PBEsol + transition-state theory with r2SCAN vibrations predicts that AuAl (P2_1/m, No. 11) (0.2 at.% excess Au, cell with β = 92°) (remark: the same calculation in r2SCAN missed its lab check on diffusion in compounds; a lower path may exist) has a diffusion activation energy Q of Au along [010] for net transport, not tracer diffusion, at 300 °C of 1.08 eV, a lg D of Au parallel to b at 100 °C, mass-transport diffusivity rather than tracer diffusivity, D in cm² s⁻¹ of -20.0, a lg D of Au parallel to b at 300 °C, mass-transport diffusivity rather than tracer diffusivity, D in cm² s⁻¹ of -15.0 and a lg D of Au parallel to b at 400 °C, mass-transport diffusivity rather than tracer diffusivity, D in cm² s⁻¹ of -13.6.
r2SCAN + transition-state theory with r2SCAN vibrations gives AuAl2 (Fm-3m, No. 225) (0.2 at.% excess Al) (remark: this method missed its lab check on diffusion in compounds; a lower path may exist) a -d ln D/d(1/kBT) at 300 °C, D being the net-transport (not tracer) diffusivity of Au of 2.72 eV, a log₁₀ of the Au diffusivity for net mass transport (not the tracer diffusivity) in cm²/s at 100 °C of -39.0, a log₁₀ of the Au diffusivity for net mass transport (not the tracer diffusivity) in cm²/s at 300 °C of -26.2, a log₁₀ of the Au diffusivity for net mass transport (not the tracer diffusivity) in cm²/s at 400 °C of -22.7, an Arrhenius prefactor of the net-transport (non-tracer) diffusivity of Au of 0.005 cm²/s and an activation volume ΔV* of the net-transport diffusion coefficient of Au (not the tracer coefficient) of 0.56 atomic volumes.